First-principles data

Within r2SCAN molecular dynamics, the recoil ejection of HfS from the surface of initially bare monoclinic HfO2(-111), then modified (O replaced by S: 5.3 per nm²) (kick along the outward normal to the group HfS as a whole with ligands that it shared with its neighbours, which has 3 Hf-O, 2 Hf-S and 1 S-Hf bonds to the surface and whose Hf lies 1.44 Å below the highest atom, 1.31 nm² cell at 0 K, one trajectory after a recoil of 19.02 eV, the departing fragment being the kicked atoms with any ligands that hung on them, less any that have broken away) (remark: may be off, as the trajectory didn't conserve energy well) is found to have a rise of the departing fragment (at 13.92 fs) of 0.57 Å, a rise of the departing fragment (at 25.35 fs) of 1.01 Å, a rise of the departing fragment (at 39.99 fs) of 1.53 Å, a rise of the departing fragment (at 56.08 fs) of 2.05 Å, a rise of the departing fragment (at 72.29 fs) of 2.54 Å and a rise of the departing fragment (at 90.06 fs) of 3.03 Å.